{"formula": "one He atom interacting with a free-standing 1H-MoTe₂ monolayer containing one V_Te on its top face", "xc": "transition-state theory on HSE06-D3(BJ) on r²SCAN+rVV10 geometries", "remark": "not checked against measurements; rough, by a factor of ten or more; no tunnelling", "log10(rate/s⁻¹) for single-pore barrier crossing from the gas (p = 1 bar, T = 25 °C)": -54.7, "log10(rate/s⁻¹) for single-pore barrier crossing from the gas (p = 1 bar, T = 400 °C)": -20.5}
{"formula": "clean Cu(111)", "case": "C atom (in CH3N; bonded to 3 H and N) of the adsorbed product of the step NMe2* → NMe* + CH3* (earlier: NMe2 is adsorbed alone), surface coverage 1.14 nm⁻²", "xc": "RPBE ΔSCF on r²SCAN+rVV10 geometries", "remark": "its lab check passed, but had no case like this; the product may have lower forms", "C 1s binding energy (referenced to the Fermi level, calibrated to one measured line) [eV]": 284.99}